Computed values

formula; symmetry; system; functional; ionization potential (IP) [eV]
ordered SnSi1.5Ge0.5C2; #156; (11-20)-oriented surface, d_slab = 6.9 Å; PBE; 4.39
GeSiN2O; P21; (100) surface, 14.4 Å film; PBEsol; 6.82
ordered MgCl1.5Br0.5; #187; (11-20)-oriented surface, d_slab = 10.8 Å; LDA; 6.70
InGaN2; P3m1; (11-20) surface, 5.0 Å film; HSE06@PBE; 6.11